Calculated properties

1. Fe5Al2Si (I4/mmm, #139), (100) facet: r2SCAN surface energy γ 1.9 J m⁻²